Calculated properties

| formula | space group | theory | cell volume per atom [Å3/atom] |
|---|---|---|---|
| Ba5SrO2Se4 | C2/m | BEEF-vdW | 32 |